When neutral antisite Te on the Sn sublattice (Te_Sn) (next to 5 Se and 1 Te) in Sn3Ge3Se5Te (P1, triclinic) (36-site supercell) is calculated with HSE06, the theoretical gap between filled and empty levels is 0.000 eV.
We ran PET-OMAD-S (machine-learned potential) on TaNbW2 (Fm-3m) and found that its longitudinal speed of sound in a polycrystal is 4.347 km/s, its transverse speed of sound in a polycrystal is 1.929 km/s and its elastic Debye temperature is 254.4 K.
We ran HSE06 on PtCu4 (I4/m, tetragonal) and found that its theoretical band gap is 0.00 eV.
We ran optB88-vdW on a sheet of WMoS4 (Cmm2) (3 layers) and found that its electron affinity is 4.34 eV.
We ran MS-B86bl on the neutral O vacancy (V_O) (site 3 of 3) in Ca3MgO4 (Pmmm, orthorhombic) (32-atom supercell, referenced to the pure elements) (remark: doubtful: it includes the strain energy of another functional's geometry) and found that its formation energy is 6.29 eV.
When a Ca dopant on a La site (Ca_La) in La2ZnGe (Fm-3m, cubic) (site fraction 1/16) is calculated with PBEsol, the density of states within about 0.4 eV of the Fermi level is 0.715 states/eV per atom.
We ran vdW-DF2 on a (11-20) film of SrIrNiZn (about 8 Å thick, with Pt for the outermost Ir) and found that its density of states within about 0.2 eV of the Fermi level is 0.675 states/eV per atom.
We ran r2SCAN+SOC on the (10-10) facet of RhAl6Ge2 (P-62m, hexagonal) (film thickness 17.5 Å) and found that its density of states within about 0.2 eV of the Fermi level is 0.221 states/eV per atom.
We ran HSEsol on the (001) facet of CsHg2GaTe4 (I222, orthorhombic) (film thickness 4.7 Å) and found that its theoretical smallest direct gap is 2.817 eV.
We ran BEEF-vdW on a Hg dopant on an In site (Hg_In) in InGa2 (Fd-3m, cubic) (site fraction 1/8) (remark: doubtful) and found that its substitution energy is 0.21 eV.
When Te substituting for Se (site 1 of 2) in 4Hb-TaSe2 (P63/mmc) (1 in 24) is calculated with rVV10, the density of states within about 0.4 eV of the Fermi level is 0.576 states/eV per atom.
When the (111) facet of Tl2ReCl6 (Fm-3m, cubic) (film thickness 5.6 Å) is calculated with HISS (remark: not the ground state), the net magnetic moment is 0.33 μB per atom.
When MnNi6Zn (P4/mmm) is calculated with r2SCAN, the lattice constant a is 5.021 Å and the lattice constant c is 3.515 Å.
When the (11-20) facet of CdZn2S3 (R3m, rhombohedral) (film thickness 5.8 Å) is calculated with vdW-DF2, the electron affinity is 4.38 eV.
When a neutral Ga self-interstitial (Ga_i) in Mg2Pt3Ga2 (R-3m, rhombohedral) (28-site supercell) is calculated with PBEsol, the density of states within about 0.4 eV of the Fermi level is 0.217 states/eV per atom.
We ran PET-MAD-S 1.6 (machine-learned potential) on the (100) surface of Cu2AlBS4 (I-4) (7.6 Å film) and found that its surface energy is 1.19 J/m².
We ran HSE06 on the (001) facet of barium triselenide (BaSe3) (Cmcm, orthorhombic) (film thickness 14.6 Å) and found that its mean distance to the nearest neighbour is 2.583 Å, its distance between the film's outermost nuclei is 12.63 Å and its shortest distance between two atoms is 2.349 Å.
We ran r2SCAN on the (11-20) surface of TiCoAl2 (R-3m) (8.3 Å film) and found that its mean distance to the nearest neighbour is 2.505 Å, its distance between the film's outermost nuclei is 7.180 Å and its shortest distance between two atoms is 2.263 Å.
When the (100) facet of CaIrB (C2/m, monoclinic) (film thickness 10.4 Å) is calculated with HSE06, the theoretical band gap is 0.00 eV.
When the (010) facet of KAu3Sn3 (Pmmn, orthorhombic) (film thickness 11.5 Å) is calculated with r2SCAN+SOC, the surface energy is 0.57 J/m².
We ran PBEsol on Ga3PAsSb (Cmc21, orthorhombic) and found that its lowest optical phonon at the zone centre (negative if imaginary) is 39.52 cm⁻¹.
We ran LDA on SrCaPtLi (Cm) (remark: doubtful: it includes the strain energy of another functional's geometry) and found that its formation energy is -0.45 eV per atom.
We ran PET-OMat-S (machine-learned potential) on neutral antisite Fe on the Pt sublattice (Fe_Pt) in FeCo2PtN (P4/mmm, tetragonal) (30-atom supercell, referenced to the pure elements) and found that its formation energy is 0.45 eV.
When P substituting for N (4-fold site) in NaN3 (R-3m) (1 in 39) is calculated with B1WC, the theoretical widest gap near the Fermi level is 4.086 eV and the theoretical gap between filled and empty levels is 4.086 eV.